Computed values

Compound & Space group & Method & Remark & Ba$_4$N$_2$FBr–Sr$_4$N$_2$FBr mixing energy (R$\bar{3}$m endmembers as reference) [meV atom⁻¹] \\
\hline
Ba$_2$Sr$_2$N$_2$FBr & P2/m, no. 10 & SevenNet-0+D3(BJ) (machine-learned potential) & doubtful: the cell and its end members may not have kept one structure & 29.76 \\